r2SCAN+rVV10 gives InAsSe3 (space group Pmn21) a density of 5.21 g/cm³, a decomposition energy (negative if stable) of 85 meV/atom and an E_coh per atom of 3.08 eV/atom.

r2SCAN meta-GGA predicts that MgMoO4 (space group P-1, triclinic) has a density of 4.68 g/cm³ and an E_coh per atom of 5.60 eV/atom.

r2SCAN+rVV10 predicts that WC-type TaAs has a density of 12.35 g/cm³, an E_coh per atom of 6.36 eV/atom and a density of states at the Fermi energy of 0.137 per eV per atom.

r2SCAN+rVV10 gives MgMoF8 (space group P21212) a density of 3.57 g/cm³, a decomposition energy (negative if stable) of 36 meV/atom and an E_coh per atom of 4.51 eV/atom.

r2SCAN meta-GGA gives Sc3InN4 (space group R-3m, rhombohedral) a density of 5.43 g/cm³, a decomposition energy (negative if stable) of 65 meV/atom and an E_coh per atom of 5.80 eV/atom.

r2SCAN+rVV10 predicts that BiGeSe4 (space group P21/c) has a density of 5.59 g/cm³, a decomposition energy (negative if stable) of 41 meV/atom and an E_coh per atom of 3.19 eV/atom.

r2SCAN+U+rVV10 gives InCrBr7 (space group P-1) a density of 4.17 g/cm³ and a decomposition energy (negative if stable) of 36 meV/atom.

r2SCAN meta-GGA gives Ba3YWAs5 (space group P-1, triclinic) a density of 5.42 g/cm³, a decomposition energy (negative if stable) of 129 meV/atom and an E_coh per atom of 4.33 eV/atom.